Task: estimate the PBEsol ΔSCF on r²SCAN+rVV10 geometries result for an S atom (in SH; bonded to H, and to Ti of the surface; accepting an H bond from O) of the adsorbed product of the step OH* + H2S → SH* + H2O on hydroxylated anatase TiO2(001) surface (4.7 terminal OH/nm²) (coverage 0.78 × 10¹⁴ cm⁻²) (remark: its lab check passed, but had no case like this; the real surface's full reconstruction is left out; the product may have lower forms).
Answer: core-level S 2p3/2 binding energy (from the vacuum level of the adsorbate-free surface, calibrated to one measured line) 167.45 eV

Task: estimate the HSE06 ΔSCF on r²SCAN+rVV10 geometries result for an S atom (in SH; bonded to H, and to Si of the surface) of reacted atomic S (turned into SH (with H from the slab, on Si)) on Si(111) surface with each outermost Si atom capped by one H atom (coverage 0.87 × 10¹⁴ cm⁻²) (remark: its lab check passed, but had no case like this; other products may be lower).
Answer: core-level S 2p3/2 binding energy (from the vacuum level of the adsorbate-free surface, calibrated to one measured line) 167.22 eV

Q: What does PBEsol ΔSCF on r²SCAN+rVV10 geometries give for an S atom (bonded to H and C, and to 2 W of the surface) of intact adsorbed BuSH on adsorbate-free W(110) (coverage 0.88 × 10¹⁴ cm⁻²) (remark: its lab check passed, but had no case like this; at best metastable, as a reacted form is lower)?
A: The core-level S 2p3/2 binding energy (from the Fermi level, calibrated to one measured line) is 164.06 eV.

Q: What does PBEsol ΔSCF on r²SCAN+rVV10 geometries give for an S atom (bonded to H and C, and to In of the surface; donating an H bond to O) of intact adsorbed EtSH on bare (111) surface of cubic bixbyite In2O3 (coverage 0.56 × 10¹⁴ cm⁻²) (remark: its lab check passed, but had no case like this; at best metastable, as a reacted form is lower)?
A: The core-level S 2p3/2 binding energy (from the vacuum level of the adsorbate-free surface, calibrated to one measured line) is 168.89 eV.

Task: estimate the PBEsol ΔSCF on r²SCAN+rVV10 geometries result for an S atom (in CH3O3S; bonded to 3 O and C; accepting an H bond from O) of the adsorbed product of the step OH* + MeSO3H → O3SMe* + H2O on OH-covered β-Ga2O3(010) (terminal hydroxyl density 5.8 nm⁻², bridging hydroxyl density 5.8 nm⁻²) (coverage 0.73 × 10¹⁴ cm⁻²) (remark: its lab check passed, but had no case like this; the product may have lower forms).
Answer: core-level S 2p3/2 binding energy (from the vacuum level of the adsorbate-free surface, calibrated to one measured line) 173.04 eV

Task: estimate the HSE06 ΔSCF on r²SCAN+rVV10 geometries result for a surface S atom (bonded to H and Ge, and to Zn of the adsorbate; 0.2 Å below the adsorbate-free surface's top heavy atom) beside the adsorbed product of the step S-H* + ZnEt2 → S-ZnEt* + C2H6 on SH/H-terminated Ge(100)-(2×1) (one of each per dimer, all SH on the same side of the dimer row) (coverage 0.78 × 10¹⁴ cm⁻²) (remark: its lab check passed, but had no case like this; the product may have lower forms).
Answer: core-level S 2p3/2 binding energy (from the vacuum level of the adsorbate-free surface, calibrated to one measured line) 167.67 eV

Task: estimate the HSE06 ΔSCF result for an added S atom (bonded to 1 H at 1.34 Å and 1 Si at 2.15 Å with an angle of 92°; 0.5 Å into the amorphous SiO2 from the interface) at a Si dangling bond (backed by three Si, a centre of the Pb family) with added SH (charge 0; 0.3 Å into the amorphous SiO2 from the interface) in a stack of (001)Si/SiO2 structure (model no. 3) (remark: atoms' shifts narrowly missed their lab check; one small model of the interface).
Answer: core-level S 2p3/2 binding energy (from the valence band maximum of Si, calibrated to one measured line) 161.87 eV

Q: What does PBEsol ΔSCF on r²SCAN+rVV10 geometries give for an S atom (bonded to 3 F, and to O of the surface) of intact adsorbed SF4 on HfO2(-111) (monoclinic, hydroxylated, 2.3 terminal OH nm⁻² + 2.3 bridging OH nm⁻²) (coverage 0.76 × 10¹⁴ cm⁻²) (remark: its lab check passed, but had no case like this; partly dissociated, with a bond stretched by over 18%; at best metastable, as a reacted form is lower; less sure, as electrons probably drifted into a level that the hole pulls down; functionals disagree widely)?
A: The core-level S 2p3/2 binding energy (from the vacuum level of the adsorbate-free surface, calibrated to one measured line) is 174.80 eV.